With DFT (r2SCAN), we obtain for an isolated H impurity in WC-type niobium mononitride a heat of solution of H on N's site of 2.52 eV, a heat of solution of H on N's site at saturation of 2.68 eV and a change of volume by one atom of H on N's site of 0.6 Å³.

With DFT (r2SCAN), we obtain for a dilute H solute in InHf3N2 [P63/mmc] a heat of solution of H on N's site of -0.08 eV, a heat of solution of H on N's site at saturation of 0.72 eV and a change of volume by one atom of H on N's site of 1.8 Å³.

Calculations on an isolated H impurity in Ti3GeN2 [P63/mmc] with DFT (r2SCAN) yield a heat of solution of H on N's site of 0.31 eV, a heat of solution of H on N's site at saturation of 0.51 eV and a change of volume by one atom of H on N's site of 0.8 Å³.

With DFT (r2SCAN), we obtain for an isolated H impurity in eta-Ta2N3 a heat of solution of H on N's site of 0.01 eV, a heat of solution of H on N's site at saturation of 0.12 eV and a change of volume by one atom of H on N's site of 0.6 Å³.